Task: estimate the r2SCAN result for monoclinic TiMn3 in #8.
Answer: ΔE_f -0.08 eV atom⁻¹